Simulation summary

With DFT (r2SCAN), we obtain for Ag3Ba6N (P2_1/c) an average QTAIM charge of Ba of 1.04 e, an average QTAIM charge of Ag of -1.46 e and an average QTAIM charge of N of -1.88 e.